AlAgCa2S4 [I-42m] by r2SCAN+D3(BJ) → V/N 25.5 Å³ per atom
IrLiCs2Cl6 [Fm-3m] by HSE12s (remark: without LO-TO splitting) → highest phonon wavenumber at q = 0 (without LO–TO splitting) 325 1/cm
CdLi2SiSe2Te2 [Fmm2] by MGGAC (remark: doubtful) → hole effective mass (harmonic mean over directions) 0.776 m₀
AlCuAg2 [Pmmm] by LDA → calculated bandgap energy 0.00 eV
PbSnMg2S2Se2 [Cm], uniaxial [001] strain of +1% by PBEsol (remark: doubtful) → static dielectric constant κ 49.2
ordered InSe0.5S0.5 [Pmn21] by PBEsol (remark: doubtful: it relaxed to a cell whose proportions differ from the given one's by over 8%) → shear sound speed (polycrystalline) 1.853 km s⁻¹, Debye temperature from elastic constants 211.1 K
ZrNbF6 [Fm-3m] by PBEsol (remark: doubtful: a missing or small moment may come from starting with too little spin, or none) → electronic density of states near the Fermi level (within about 0.2 eV) 1.048 states/eV per atom
Au3RhHf2 [P4mm], uniaxial [110] strain of -0.5% by r²SCAN (remark: without LO-TO splitting) → highest phonon wavenumber at q = 0 (without LO–TO splitting) 168 1/cm